Calculated properties

Compound	Space group	Method	Result
CrCo5Al4	P4/mmm	r2SCAN	mean Bader charge (Cr) 0.67 e; mean Bader charge (Co) -1.73 e; mean Bader charge (Al) 2.00 e
La6CP2	P21/c	r2SCAN+rVV10	electrons per atom (filled shells, La 5d) 2.1; electrons per atom (filled shells, La 4f) 0.2; band centre from the Fermi level (filled shells, La 4f) -1.57 eV; electrons per atom (filled shells, C 2p) 3.0; band centre from the Fermi level (filled shells, C 2p) -2.02 eV; electrons per atom (filled shells, P 3p) 3.8
Hf2ZrFe	Cmcm	r2SCAN	sizes of spin moments (with spin-orbit coupling, Fe) 1.64 μB
sodium platinum gold oxide NaPtAuO4	Imma	r2SCAN	formation energy -0.7 eV per atom
rubidium indium iodide Rb5InI6	C2/m	r2SCAN+rVV10	field gradient Vzz (In) -0.071 ×10²¹ V/m²; field gradient's asymmetry (In) 0.22; quadrupole coupling size (In) 1.32 MHz; highest NQR line (In) 0.219 MHz
RbLiLaBr5	C2/c	r2SCAN+rVV10 shifted to the HSE06 gap	refractive index at 589 nm (along c) 1.73; refractive index at 589 nm (perpendicular to the bc plane) 1.75; refractive index at 589 nm (along b) 1.76
Rb2CuFe(CN)6	I4/mmm	r2SCAN	magnetisation 0.043 T
CuTiPS5	P-1	HSE06	calculated band gap 1.4 eV